Calculated properties

GGA-PBEsol predicts that tin substituting for antimony (site 4 of 4) in tetragonal Al2Ga5Sb7 [I-4m2, No. 119] (14.3% Sn) has a computed gap between filled and empty levels of 0.000 eV.
r²SCAN predicts that a (11-20)-oriented surface of rhombohedral ordered Ga0.6Al0.4P0.6Sb0.4 [R3m, No. 160] (6.1 Å film) has a mean distance to the nearest neighbour of 2.405 Å, a distance between the film's outermost nuclei of 4.946 Å and a shortest distance between two atoms of 2.318 Å.
r²SCAN gives gold substituting for rhodium in tetragonal InMg2NbRh4 [P4/mmm, No. 123] (1 in 16) a lattice constant a of 4.395 Å, a lattice constant c of 6.449 Å, a mean distance from the doped site to its 14 nearest neighbours of 2.930 Å and a change in volume per atom of 1.125 %.
r²SCAN predicts that copper substituting for ruthenium in tetragonal CGa2Ru2Y [P4/mmm, No. 123] (1 in 8) has a substitution energy of 1.52 eV.
HSE gives germanium substituting for zinc (site 2 of 3) in 6H-zinc(II) sulfide (1 in 18) a computed widest gap near the Fermi level of 2.059 eV and a computed gap between filled and empty levels of 2.059 eV. In the lab, undoped ZnS (6H, P63mc) shows a band gap of 3.84 eV.
SevenNet-l3i5+D3(BJ) (machine-learned potential) gives a neutral Ga vacancy (site 1 of 4) in Ga4Se3S [Pmn21] (32-atom cell, from the pure elements) a formation energy of 2.14 eV.
sX-LDA gives a (010)-oriented surface of orthorhombic ordered MgS0.2Se0.8 [Immm, No. 71] (10.8 Å film) an electron affinity of 3.52 eV.
r²SCAN gives a sheet of ordered BiSbTe0.5Se2.5 (remark: doubtful) an electron affinity of 4.91 eV.
PET-OMAD-S (machine-learned potential) gives monoclinic Ag2CdSe2SiTe2 [C2, No. 5] a bulk modulus of 47 GPa.
r2SCAN+D3(BJ) gives a sheet of monoclinic NbS4W [Cm, No. 8] (2 layers) a work function of 6.09 eV.
r²SCAN predicts that a (100) film of CaCl4CsRb (about 8 Å thick) has an electron affinity of 0.90 eV.
PBEsol+DMFT gives a neutral S vacancy in Mn2SCl2 [C2/m] (30-atom cell) a largest lasting moment of a d shell in the paramagnet of 4.835 μB and a largest instantaneous moment of a d shell of 4.851 μB.
MACE-MPA-0+D3(BJ) (machine-learned potential) predicts that carbon substituting for phosphorus (site 1 of 2) in monoclinic Al3As2P [Pm, No. 6] (1 in 8) has a substitution energy of 2.08 eV.
GGA-PBEsol gives a neutral Os vacancy in HfOsP [P31m] (27-atom cell, from the pure elements) a formation energy of 0.95 eV.
optB88-vdW predicts that aluminum substituting for germanium in tetragonal GeIr2LaSn [P4/nmm, No. 129] (1 in 8) has a density of states within about 0.4 eV of the Fermi level of 0.601 states/eV per atom.
r²SCAN predicts that the (10-11) surface of Ta6Ru7 [R-3m] (13.1 Å film) has a density of states within about 0.2 eV of the Fermi level of 0.889 states/eV per atom.
HSE gives a neutral tungsten-on-iridium antisite (site 3 of 4) in tetragonal Ir9PtW2 [P4/mmm, No. 123] (48-atom cell, from the pure elements) (remark: doubtful: it includes the strain energy of another functional's geometry) a formation energy of 0.70 eV.
r²SCAN gives a neutral strontium interstitial in hexagonal Cu3Ge2Sr [P63/mmc, No. 194] (36-atom cell) a density of states within about 0.4 eV of the Fermi level of 0.367 states/eV per atom.
GGA-PBEsol gives La substituting for Sr in Sr2Ag4ZnSn3 [C222] (1 in 6) a substitution energy of -0.40 eV.
HISS predicts that a (001)-oriented surface of orthorhombic ordered Ga0.2Al0.8N [Immm, No. 71] (21.7 Å film) (remark: doubtful: it includes the strain energy of another functional's geometry) has a surface energy of 3.64 J/m².
N12 predicts that a (010)-oriented surface of monoclinic Li3O4Os [C2/m, No. 12] (5.8 Å film) (remark: not the ground state) has a net magnetic moment of 0.25 μB per atom.
HSE predicts that a (100)-oriented surface of tetragonal CaGe2PdPt [P4/nmm, No. 129] (6.5 Å film) (remark: doubtful: it includes the strain energy of another functional's geometry) has a surface energy of 1.02 J/m².
N12 predicts that phosphorus substituting for nitrogen in orthorhombic NSnZr3 [Cmcm, No. 63] (1 in 6) has a density of states within about 0.4 eV of the Fermi level of 0.515 states/eV per atom.
r²SCAN predicts that the neutral palladium vacancy (site 1 of 5) in tetragonal AuNbPd14 [P4/mmm, No. 123] (32-atom cell, from the pure elements) has a formation energy of 1.63 eV.
HSE gives a (100)-oriented surface of tetragonal GaGePt2Sr [P4/nmm, No. 129] (6.5 Å film) a computed band gap of 0.00 eV.
BEEF-vdW gives a neutral nitrogen interstitial defect in cubic Hg4Ni [Im-3m, No. 229] (25-atom cell) a density of states within about 0.4 eV of the Fermi level of 0.351 states/eV per atom.
GGA-PBEsol predicts that a (100)-oriented surface of tetragonal Cu3Pd [I4/mmm, No. 139] (9.2 Å film) has a density of states within about 0.2 eV of the Fermi level of 0.303 states/eV per atom.
GGA-PBEsol gives MnFe3Ni8 [Fmmm] a net magnetic moment of 1.32 μB per atom.
HSE predicts that a (111)-oriented surface of cubic tantalum dihydride (TaH2) [Fm-3m, No. 225] (10.4 Å film) has a density of states within about 0.2 eV of the Fermi level of 0.389 states/eV per atom.
HSE predicts that a (100)-oriented surface of orthorhombic AlCaZn [Imm2, No. 44] (4.5 Å film) (remark: doubtful) has a density of states within about 0.2 eV of the Fermi level of 0.425 states/eV per atom.
PET-OMat-S (machine-learned potential) predicts that the neutral palladium vacancy (site 3 of 5) in tetragonal CrGaPd14 [P4/mmm, No. 123] (32-atom cell, from the pure elements) has a formation energy of 1.43 eV.
GGA-PBEsol predicts that orthorhombic AlPt2Sc3 [Immm, No. 71] has a density of states within about 0.2 eV of the Fermi level of 0.656 states/eV per atom, a shear modulus (Hill average) of 37.73 GPa, a Young's modulus (Hill average) of 102.2 GPa, a Poisson's ratio (Hill average) of 0.354, a longitudinal speed of sound in a polycrystal of 4.496 km/s and a transverse speed of sound in a polycrystal of 2.137 km/s.